Computed values

* Bi₂NbO₈Ta (No. 6): LDA (remark: doubtful) electron effective mass 1.06 m₀
* Ge₆Hf₅Ni₃Pt₃Zr (No. 25): GGA-PBEsol electron effective mass 0.58 m₀
* BaSrHfZrO6 (C2/c): r²SCAN electron effective mass 0.58 m₀
* HfTiSiGeO8 (I-4m2): PBE+U (remark: doubtful) electron effective mass 6.78 m₀